DFT results

compound & case & theory & distance from the Mn solute to the nearest Si atom [Å] & distance from the Mn solute to the nearest Ti atom [Å] & Bader charge of solute Mn [e] & on-site moment of the Mn solute by Hirshfeld population analysis [μ_B] & Voronoi volume V$_{V}$ of solute Mn [Å^3] \\
\hline
Mn replacing Si at the (131) twin boundary in C54-phase TiSi$_{2}$ & most stable solute position, coverage one atom per 0.73 nm², lattice setting a ≤ b ≤ c & DFT-r2SCAN & 2.50 & 2.70 & 0.30 & 3.36 & 14.3 \\